Computed values

Compound & Space group & System & Theory & Remark & Static dielectric constant & experimental value \\
\hline
Cs₂K₂OI₂ & I4/mmm & - & PBEsol & - & 7.0 & - \\
Cs₄TlBr₅ & I4 & under biaxial strain of -0.5% in the (001) plane & PBEsol & - & 7.9 & - \\
ZnGa4P4S & R3m & - & r2SCAN & - & 10.9 & - \\
ordered In₀.₅Al₀.₅P & R3m & under biaxial strain of +1% in the (112̄0) plane & r2SCAN & - & 11.0 & - \\
Zn₃MoO₆ & R3 & under biaxial strain of -2% in the (0001) plane & r2SCAN & - & 25.5 & - \\
Rb2LiIrBr6 & P-3m1 & - & PBEsol & - & 8.3 & - \\
LaHfSbO₆ & P312 & - & PBEsol & - & 17.9 & - \\
TiGeSi₂O₈ & Immm & +1.6% biaxial strain parallel to (001), zero out-of-plane strain & r2SCAN & - & 22.9 & - \\
Ag4TeS7 & P1 & +1.2% biaxial strain in the (001) plane & PBEsol & doubtful & 14.0 & - \\
M'-type YTaO₄ & - & under biaxial strain of -1% in the (100) plane & PBEsol & - & 16.1 & - \\
AlO & Immm & - & r²SCAN+D3(BJ)-ATM & - & 8.8 & - \\
MgZn₂SeTe₂ & Imm2 & - & r2SCAN & - & 9.1 & - \\
Ca2LaTaO6 & R-3 & at 5 GPa & PBEsol & - & 29.0 & Ca(La0.5Ta0.5)O3 (alloy, perovskite, P21/c) at ambient pressure: static permittivity 23 (ceramic, microwave frequency) \\
In₆WO₁₂ & R3̄ & - & r2SCAN & - & 35.5 & - \\
KAuC₂ & P4₂/mmc & under biaxial strain of +1.2% in the (001) plane & PBEsol & - & 9.8 & - \\
Cu₂ScAlSe₄ & I4̄2m & under biaxial strain of +1.5% in the (001) plane & r2SCAN & - & 10.2 & - \\
RbNaZn2Sb2 & P-3m1 & - & PBEsol & doubtful & 20.4 & - \\
K2TeO4 & I-42m & - & r2SCAN & - & 4.0 & - \\
YCuOSe & P4/nmm & at 2.5 GPa & PBEsol & - & 17.8 & - \\
La₃LuN₂Se₂F₂ & Cm & - & PBEsol & - & 16.7 & - \\
Ir₄SbAs₃Se₄ & R3 & - & N12 & - & 22.4 & - \\
AlGa₂P₂Sb & Cm & under biaxial strain of -1% in the (100) plane & r2SCAN & doubtful & 12.0 & - \\
Ba3CaTe4 & Cmmm & - & PBEsol & - & 13.8 & - \\
ordered ZrPtGe₀.₅Sn₀.₅ & R3m & cell parameters taken from Ti₂Pt₂GeSn & r2SCAN & - & 17.9 & - \\